formula, symmetry, functional, remark, formation enthalpy [eV/atom]
Nb2O10TaV, Pm, vdW-DF-C09, -, -2.80
Al2O6SrTi, R32, DFT (LDA), doubtful: it includes the strain energy of another functional's geometry, -3.43
Al2N5Sc2Y, R3m, DFT-PBE, -, -1.45
Li2MgO6Si2, R-3, DFT (LDA), doubtful: it includes the strain energy of another functional's geometry, -2.69
AlInN2Ti4, P-6m2, PET-OMAD-S (machine-learned potential), -, -1.27
PTl, Pm-3m, DFT (LDA), -, 0.51
Bi4CaSrZn4, P2/m, DFT-PBE, doubtful: it includes the strain energy of another functional's geometry, -0.26
CdHg5Te6, C2, DFT (LDA), -, -0.15